First-principles data

Crystal & Space group & System & Method & Remark & Result & expt. \\
\hline
C$_{7}$H$_{10}$N$_{2}$ & P2$_{1}$/c & H vacancy, position 4e, fractional coordinates 0.4, 0.13, 0.51, with the crystal's decomposition phases as atomic reservoirs & r²SCAN+rVV10 with HSE06 band edges & further charges may be stable & defect formation energy ΔH$_{D}$,q (q = +1, E$_{F}$ = E$_{V}$) 1.36 eV; defect formation energy ΔH$_{D}$,q (q = 0, E$_{F}$ = E$_{V}$) 1.33 eV; defect formation energy ΔH$_{D}$,q (q = -1, E$_{F}$ = E$_{V}$) 3.23 eV & - \\
yttrium tungsten oxide (Y$_{2}$WO$_{6}$) & P2$_{1}$2$_{1}$2$_{1}$ & W-on-Y antisite defect, Wyckoff site 4a, x = 0.02, y = 0.1, z = 0.47 & r²SCAN with HSE06 band edges & - & no. of unpaired electrons for defect charge -3 0.00 & - \\
(011)-oriented CsTmSiS₄ surface & P2₁2₁2₁, no. 19 & outermost layer S (out of 3 S), subsurface half a plane of Tm, S, Si, 2 S (out of 3 S) and Cs & r²SCAN+rVV10 & 4f levels left out & filled surface-state position with respect to the VB maximum 0.28 eV; mean tensile surface stress (τ$_{11}$ + τ$_{22}$)/2 0.1 N/m & - \\
K2CdPb & Cmcm & (110) surface, ending in K over Pb & r2SCAN & - & specific surface energy 0.3 J/m2 & - \\
SmBO3 & P-1 & interstitial O & r²SCAN with HSE06 band edges & further charges may be stable; 4f levels left out & (-/0) level relative to the valence band maximum 2.00 eV; (-/0) level's depth below the conduction band minimum 4.97 eV; (2-/-) level relative to the valence band maximum 2.38 eV; (2-/-) level's depth below the conduction band minimum 4.58 eV & - \\
As$_{2}$O$_{8}$SrV(11-1) slab & C2/m & top layer O, then As, O and O, from the bulk band edges & r²SCAN+U & - & conduction band minimum below the vacuum level 5.8 eV & - \\
In2Se2S & C2/m & Sn on In's site, site 4i at 0.12 0 0.44 & r²SCAN+rVV10 with HSE06 band edges & The perfect crystal gains by a distortion that a defect or a carrier set off in another calculation, so it is probably unstable at 0 K, and these numbers are for the undistorted form & no. of unpaired electrons for defect charge +1 0.00; no. of unpaired electrons for defect charge 0 1; no. of unpaired electrons for defect charge -1 0.00 & - \\
Y$_{0.5}$Sc$_{0.5}$VO$_{4}$ & I4$_{1}$/a & random substitutional alloy & r2SCAN & - & mixing enthalpy 9.6 meV/atom; interaction parameter Ω 0.232 eV per shared site; calculated density 4.53 g/cm^3; excess volume relative to Vegard's law 0.1 % & - \\
N-Nb2O5 & C2/m & - & r2SCAN & - & formation energy per atom -2.9 eV/atom & Nb2O5 (phase not stated): formation enthalpy = -462.96 kcal/mol (298 K) \\
actinium bismuth sulfide (AcBi$_{3}$S$_{6}$) & P2$_{1}$/m & S vacancy, Wyckoff position 2e at (0.1, 0.25, 0.93) & HSE06 & further charges may be stable & (0/2+) level relative to the valence band maximum 1.18 eV; (0/2+) level's depth below the conduction band minimum 0.86 eV & - \\
potassium aluminum fluoride (K$_{2}$AlF$_{5}$) & P4/mmm & (110)-oriented surface, top layer half a layer of K, then F, from the bulk band edges & r2SCAN & - & conduction band minimum below the vacuum level -1.5 eV & - \\
Sc2VO4(AsO4) & I-4m2 & (100) surface, ending in 2 O over Sc2VO4As & r2SCAN & - & specific surface energy 0.7 J/m2 & - \\
(100)-oriented DyPd₂Ga surface & Pnma, no. 62 & outermost layer Dy, subsurface Ga & r2SCAN & - & specific surface energy 1.4 J/m2 & - \\
ZnAlAsS & R3m & (11-20) surface, ending in ZnAlAsS over ZnAlAsS, from the bulk band edges & r2SCAN & - & conduction band minimum below the vacuum level 3.8 eV & - \\
tin oxide (SnO$_{2}$) & - & migration of the Ti interstitial, rutile, charge state +3, unpaired electrons: 1 & HSE06 & At the lowest form or the saddle a carrier is only weakly bound, and spreads over much of the supercell; this method missed its lab check & energy barrier to migration along [0 0 1] 0.95 eV & - \\
lithium tantalum oxide (LiTaO$_{3}$) & Pnma & native Li interstitial & DD-RSH-CAM & - & (0/+) level relative to the valence band maximum 5.43 eV; (0/+) level's depth below the conduction band minimum 0.00 eV & - \\
lithium niobium oxide (Li$_{8}$Nb$_{2}$O$_{9}$) & P-1 & N atom occupying an O lattice site, 2i site at (0.1, 0.38, 0.66) & r²SCAN with HSE06 band edges & further charges may be stable & luminescence band width at 300 K for capture of an electron by the defect with charge 0 0.75 eV & - \\
CuPt-ordered Ga2AsP & R3m & P on Ga's site, site 3a at 0 0 0 & r²SCAN with HSE06 band edges & - & no. of unpaired electrons for defect charge +2 0.00; no. of unpaired electrons for defect charge +1 1; no. of unpaired electrons for defect charge 0 0.00; no. of unpaired electrons for defect charge -1 1 & - \\
Sc3Ga5O12 & Ia-3d & Mn on Sc's site & r²SCAN with HSE06 band edges & further charges may be stable & (+/2+) level relative to the valence band maximum 0.34 eV; (+/2+) level's depth below the conduction band minimum 5.11 eV; (0/+) level relative to the valence band maximum 1.56 eV; (0/+) level's depth below the conduction band minimum 3.89 eV; (-/0) level relative to the valence band maximum 2.29 eV; (-/0) level's depth below the conduction band minimum 3.15 eV & - \\
LaCu$_{0.5}$Al$_{0.5}$O$_{3}$ & R-3c & random substitutional alloy & HSE06 & - & calculated band gap 2.0 eV & - \\
erbium cobalt silicide (Er$_{3}$CoSi$_{3}$) & C2/m & (001)-oriented surface, top layer Er, then Si & r2SCAN & - & work function 3.1 eV & - \\
CMgN$_{2}$ & R-3m & Al atom occupying a Mg lattice site & r²SCAN with HSE06 band edges & - & no. of unpaired electrons for defect charge +1 0.00; no. of unpaired electrons for defect charge 0 1; no. of unpaired electrons for defect charge -1 0.00; no. of unpaired electrons for defect charge -2 1 & - \\
Ag-Au compound AgAu$_{2}$ & Immm & Cu as a dilute alloying solute & r2SCAN & it replaces Ag; with a chemical potential of -0.12 eV for the replaced atom & solution energy relative to the elemental solute 0.15 eV & - \\
strontium gallium oxide (SrGa$_{2}$O$_{4}$) & P2$_{1}$ & La atom occupying a Sr lattice site, Wyckoff site 2a, x = 0.2, y = 0, z = 0.04 & r²SCAN with HSE06 band edges & - & (0/+) level relative to the valence band maximum 4.75 eV; (0/+) level's depth below the conduction band minimum 0.06 eV; (-/0) level relative to the valence band maximum 4.80 eV; (-/0) level's depth below the conduction band minimum 0.01 eV & - \\